Simulation summary

Task: estimate the GGA-PBE result for neutral V(Ga) in AlGaP2 (R3m) (28-site supercell, all Δμ = 0 relative to the elemental phases) (remark: doubtful: it includes the strain energy of another functional's geometry).
Answer: ΔE_f 4.32 eV

Task: estimate the GGA-PBE result for a neutral S-on-Se antisite (site 1 of 2) in Nb2S3Se (P3m1) (36-atom cell, from the pure elements) (remark: doubtful: it includes the strain energy of another functional's geometry).
Answer: ΔE_f -0.47 eV

Q: What does PBE+D3 give for neutral V(Zn) in ZnMgSiO4 (I212121) (28-site supercell, all Δμ = 0 relative to the elemental phases) (remark: doubtful: it includes the strain energy of another functional's geometry)?
A: The ΔE_f is 6.68 eV.

Q: What does DFT-LDA give for neutral O(i) in RhMnP4 (P2/m) (24-site supercell, all Δμ = 0 relative to the elemental phases) (remark: doubtful)?
A: The ΔE_f is 0.67 eV.

Q: What does DFT-LDA give for neutral Sn(i) in SnC (P63mc) (36-atom supercell, Sn-rich conditions) (remark: doubtful: it includes the strain energy of another functional's geometry)?
A: The ΔE_f is 6.45 eV.

Q: What does GGA-PBEsol give for neutral V(W) (site 2 of 2) in MoW3Si8 (P2/m) (24-site supercell, all Δμ = 0 relative to the elemental phases)?
A: The ΔE_f is 3.26 eV.

Q: What does GGA-PBEsol give for neutral Sc(i) in ScCuBa2O4 (P4/mmm) (32-site supercell, all Δμ = 0 relative to the elemental phases)?
A: The ΔE_f is 0.89 eV.

Measurements on Cu (Fm-3m) find a vacancy formation energy of 1.28 eV (best value from quenching and positron annihilation).
Q: What does GGA-PBEsol give for neutral V(Cu) in Cu (27-site supercell, all Δμ = 0 relative to the elemental phases)?
A: The ΔE_f is 1.14 eV.

Q: What does PBE+D3(BJ) give for neutral H(i) in TiZrS2Se2 (P-3m1) (24-site supercell, all Δμ = 0 relative to the elemental phases)?
A: The ΔE_f is 0.55 eV.

Q: What does SevenNet-l3i5 (machine-learned potential) give for neutral V(Sn) in SnGeO4 (Cmmm) (24-site supercell, all Δμ = 0 relative to the elemental phases)?
A: The ΔE_f is 10.47 eV.

Q: What does GGA-PBE give for neutral Sn(Si) in Si2GeSn (P-4m2) (referenced to the elemental phases, 32 atoms per supercell, biaxial ε_∥ = +2.4% in (001))?
A: The ΔE_f is 0.07 eV.

Task: estimate the PBE+D3(BJ) result for neutral Se(Te) in Sb2Se2Te (R-3m) (35-site supercell, all Δμ = 0 relative to the elemental phases).
Answer: ΔE_f -0.27 eV

Q: What does SCAN give for a neutral S vacancy in rock-salt MgS (Fm-3m) (32-atom cell, S-rich)?
A: The ΔE_f is 4.83 eV.

Q: What does GGA-PBE give for neutral V(Se) in a sheet of WSeTe (36-site supercell, all Δμ = 0 relative to the elemental phases) (remark: doubtful: it includes the strain energy of another functional's geometry)?
A: The ΔE_f is 2.77 eV.

Q: What does GGA-PBEsol give for a neutral O vacancy (site 2 of 4) in GeSi3O8 (C2) (24-atom cell, from the pure elements) (remark: doubtful: it includes the strain energy of another functional's geometry)?
A: The ΔE_f is 4.03 eV.

Q: What does rSCAN give for neutral P(Ga) (site 2 of 2) in Ga2In3P3Sb2 (Cm) (30-site supercell, all Δμ = 0 relative to the elemental phases) (remark: doubtful: it includes the strain energy of another functional's geometry)?
A: The ΔE_f is 2.34 eV.

Q: What does GGA-PBEsol give for a neutral W-on-Ge antisite (next to 2 Ge, 3 Si and 5 W) in WGeSi (Amm2) (24-atom cell, from the pure elements)?
A: The ΔE_f is 2.60 eV.

Q: What does PET-OMat-S (machine-learned potential) give for neutral H(i) in Mg3NP (Pnma) (40-site supercell, all Δμ = 0 relative to the elemental phases)?
A: The ΔE_f is 1.16 eV.

Q: What does optB86b-vdW give for neutral V(Mo) in MoWS2Se2 (P3m1) (24-site supercell, all Δμ = 0 relative to the elemental phases) (remark: doubtful: it includes the strain energy of another functional's geometry)?
A: The ΔE_f is 5.60 eV.

Task: estimate the RPBE result for neutral Sb(Bi) in Rb2Mg2SbBi (P4mm) (24-site supercell, all Δμ = 0 relative to the elemental phases) (remark: doubtful: it includes the strain energy of another functional's geometry).
Answer: ΔE_f -0.38 eV

Q: What does GGA-PBEsol give for neutral V(P) in high-temperature tetragonal NbPO5 (28-site supercell, all Δμ = 0 relative to the elemental phases)?
A: The ΔE_f is 15.90 eV.

Q: What does SevenNet-l3i5 (machine-learned potential) give for neutral V(Ag) (site 2 of 2) in Sn2Cu3Ag3 (Pmm2) (-0.75% biaxial strain in the (100) plane of the ordered structure, 32-atom supercell, referenced to the pure elements) (remark: doubtful: it relaxed to a cell whose proportions differ from the given one's by over 8%)?
A: The ΔE_f is -0.06 eV.

Task: estimate the DFT-LDA result for neutral V(Sb) in InSb (P3m1) (36-atom supercell, Sb-rich conditions) (remark: doubtful: it includes the strain energy of another functional's geometry).
Answer: ΔE_f 2.59 eV

Q: What does vdW-DF-cx give for a neutral S vacancy (site 2 of 2) in NaS (P31m) (36-atom cell, S-rich) (remark: doubtful: it includes the strain energy of another functional's geometry)?
A: The ΔE_f is 0.85 eV.

Q: What does PET-OMat-S (machine-learned potential) give for a neutral Ti vacancy in cubic SrTiO3 (Pm-3m) (35-atom cell, from the pure elements)?
A: The ΔE_f is 14.55 eV.

Task: estimate the r2SCAN meta-GGA result for a neutral Zn vacancy in LiZn3 (P63/mmc) (24-atom cell, Zn-rich).
Answer: ΔE_f 0.96 eV

Task: estimate the MACE-MPA-0+D3(BJ) (machine-learned potential) result for neutral V(C) in Al2CTe (R3m) (28-site supercell, all Δμ = 0 relative to the elemental phases).
Answer: ΔE_f 0.62 eV

Q: What does SevenNet-0 (machine-learned potential) give for a neutral F interstitial in HfZr3O8 (Pmm2) (24-atom cell, from the pure elements)?
A: The ΔE_f is 0.11 eV.

Task: estimate the GGA-PBEsol result for neutral V(Si) (site 1 of 11) in GeSi11 (P3m1) (48-atom supercell, Si-rich conditions) (remark: doubtful: it includes the strain energy of another functional's geometry).
Answer: ΔE_f 2.89 eV

Task: estimate the PET-OMat-S (machine-learned potential) result for neutral V(N) (site 1 of 6) in Ga5InN6 (Cm) (36-site supercell, all Δμ = 0 relative to the elemental phases).
Answer: ΔE_f 1.40 eV

Q: What does GGA-PBE give for neutral V(O) in rutile-type SiO2 (24-atom supercell, O-rich conditions) (remark: doubtful)?
A: The ΔE_f is 6.24 eV.

Q: What does GGA-PBE give for neutral V(Sr) in Au2Sr (P6/mmm) (36-atom supercell, Sr-rich conditions)?
A: The ΔE_f is 3.15 eV.